Simulation summary

NaCu2Se2O10H2 [C2/m] / r²SCAN / C46 9.8 GPa
GaIrRhZr [I-4m2] / r²SCAN / 4s orbital population per Ga atom (occupied states) 1.2 / occupied Ga 4s band center relative to the Fermi level -7.42 eV / 4p orbital population per Ga atom (occupied states) 2.3 / occupied Ga 4p band center relative to the Fermi level -3.86 eV